* beta-Ga2O3 (space group C2/m), interstitial Co: r2SCAN with HSE06 band edges (remark: a lower state may be missing; a further charge may be stable) lowest stable defect charge state 0.00 e
* 2H-WSe2 (space group P63/mmc), Au on W's site: r2SCAN+rVV10 with HSE06 band edges (remark: a charge may not be stable) lowest stable defect charge state -2 e
* 3R-MoS2 (space group R3m), Zn on Mo's site: DD-RSH-CAM (remark: a charge may not be stable) lowest stable defect charge state -3 e
* zinc-blende GeSi (space group F-43m), Au on Ge's site: DD-RSH-CAM (remark: a charge may not be stable) lowest stable defect charge state -2 e
* copper(I) oxide (Cu2O) (space group Pn-3m), In_{Cu}: r2SCAN with HSE06 band edges (remark: a further charge may be stable) lowest stable defect charge state 0.00 e
* monoclinic ZrO2 (space group P21/c), Ge on Zr's site: r2SCAN with HSE06 band edges (remark: a further charge may be stable) lowest stable defect charge state -2 e
* c-boron arsenide, Cr_{B}: r2SCAN with HSE06 band edges (remark: a further charge may be stable; a charge may not be stable; this method missed its lab check) lowest stable defect charge state -2 e
* FeSi-type ruthenium monosilicide, Fe_{i}: r2SCAN with HSE06 band edges (remark: a lower state may be missing; a further charge may be stable; a charge may not be stable; this method missed its lab check) lowest stable defect charge state -2 e
* sinoite (disilicon dinitride oxide), Ni_{i}: DD-RSH-CAM (remark: a lower state may be missing; a charge may not be stable; the carriers may be the host's own; this method missed its lab check) lowest stable defect charge state -3 e
* HfZrO4 (space group P21), Cr on Hf's site, an ordered alloy: HSE06 (remark: a charge may not be stable; a further charge may be stable; this method missed its lab check) lowest stable defect charge state -2 e
* 4H-SiC (space group P63mc), Zr on C's site, on the 2a site with 4 Si neighbours at a mean 1.89 Å: HSE06 lowest stable defect charge state -1 e
* 2H-molybdenum diselenide (space group P63/mmc), H_{i}: r2SCAN+rVV10 with HSE06 band edges (remark: a charge may not be stable; not checked against measurements) lowest stable defect charge state -1 e
* β-silicon nitride (space group P63/m), In_{Si}: DD-RSH-CAM (remark: a lower state may be missing; the carriers may be the host's own; a charge may not be stable; a further charge may be stable; this method missed its lab check) lowest stable defect charge state -3 e
* CuAu-ordered GaAlAs2 (space group P-4m2), Pt on Ga's site, an ordered alloy: DD-RSH-CAM lowest stable defect charge state -2 e
* hafnia (HfO2) (space group Pca21), As_{i}: DD-RSH-CAM (remark: a lower state may be missing; the guest may have taken a host atom's site; this method missed its lab check) lowest stable defect charge state -3 e
* alpha-Al2O3 (space group R-3c), P on O's site: r2SCAN with HSE06 band edges (remark: this method missed its lab check) lowest stable defect charge state -1 e
* tungstenite (tungsten disulphide) (space group P63/mmc), Ni_{W}: HSE06 (remark: a charge may not be stable; a lower state may be missing; this method missed its lab check) lowest stable defect charge state -2 e
* zinc-blende cadmium sulphide (space group F-43m), O_{i}: r2SCAN with HSE06 band edges (remark: a lower state may be missing; a charge may not be stable) lowest stable defect charge state -2 e
* Ta3N5 (space group Cmcm), Ru on Ta's site, on the 8f site with 6 N neighbours at a mean 2.09 Å: r2SCAN with HSE06 band edges (remark: a charge may not be stable; a further charge may be stable) lowest stable defect charge state -3 e